Q: What does PBE give for Sc3V3Bi2 in Amm2 (at 2 GPa) (remark: doubtful)?
A: The mean atomic volume is 19.5 Å³/atom.

Q: What does PBE give for Na2Au2PbGe in Cm?
A: The mean atomic volume is 23.7 Å³/atom.

Task: estimate the PET-OMat-S (machine-learned potential) result for trigonal B2NP in P3m1.
Answer: mean atomic volume 8.8 Å³/atom

Task: estimate the LDA result for Al2PSb in P4/mmm.
Answer: mean atomic volume 19.4 Å³/atom